Simulation summary

Calculations on PtCu2Au2 (space group I4/mmm) with r²SCAN yield a calculated energy gap of 0.0 eV.

Calculations on MgZrS2 (space group P63/mmc) with r²SCAN (remark: the crystal is unstable) yield an energy to release solid elemental sulfur of 2.93 eV per S atom.